Computed values

Compound & Symmetry & Functional & Result \\
\hline
ZrThTe$_6$ & Pm & r2SCAN+rVV10 & V/N 33 Å^3/atom \\
Cu with 0.15% Zr, 100 nm grains and Σ5(310) boundaries & - & PBE activation and segregation energies in a Korhonen-type stress, solute and void model & base-10 logarithm of the lifetime in hours 6.38 \\